orthorhombic Ti₄Cu₃Ag₃ (Amm2, orthorhombic) | DFT-r2SCAN (remark: not the ground state; doubtful: the cell and its end members may not have kept one structure) | formation energy referenced to the I4/mmm phases of Ti₂Cu₃ and Ti₂Ag₃ 59.49 meV per atom
ScPdAuAg (I-4m2), neutral Ag-on-Sc antisite, 32-atom cell | DFT-r2SCAN | average outward displacement of the defect's nearest neighbors 0.005 Å | max. displacement of host atoms 0.055 Å
P, two-dimensional structure | EV93 | IP 4.80 eV
wolframite-type NiMoO₄ (001) surface (P2/c, monoclinic), 9.7 Å film | BEEF-vdW (remark: not the ground state) | maximum atom-resolved spin moment 1.509 μ_B
hexagonal BiSeBr (P6₃mc, hexagonal), two-dimensional structure, 4 layers | r2SCAN+D3(BJ) (remark: doubtful) | E_vac − E_CBM 5.96 eV
tetragonal Nb₃Se₂ (I4/mmm, tetragonal), two-dimensional structure, 1 layer | DFT (LDA) | work function φ 4.18 eV
CdP2 (Pna21), Tl substituting for Cd, 1 in 8 | PET-OMAD-S (machine-learned potential) | energy of substitution 0.95 eV
orthorhombic TaNb₂Si₆ (C222, orthorhombic) | DFT-r2SCAN | electronic density of states near the Fermi level (within about 0.4 eV) 0.294 states/eV per atom
TaW₂S₄Se₂, Sb incorporated on the Ta sublattice (Sb(Ta)) in a sheet, 1 in 5 | DFT-HSE06 | electronic density of states near the Fermi level (within about 0.4 eV) 0.153 states/eV per atom
tetragonal Ba₂Zn₃In₄Sn (P4̄m2, tetragonal) | r2SCAN+SOC | electronic density of states near the Fermi level (within about 0.4 eV) 0.350 states/eV per atom
tetragonal Rb₂VCl₄Br₂ (I4/mmm, tetragonal), Sr incorporated on the Rb sublattice (Sr(Rb)), 1 in 8 | DFT-PBEsol | energy of substitution -2.40 eV
monoclinic Zn₆SeTe₅ (Pm, monoclinic) | r2SCAN0 | calculated widest gap in the density of states around EF 2.857 eV | calculated E_gap (HOMO-LUMO) 2.857 eV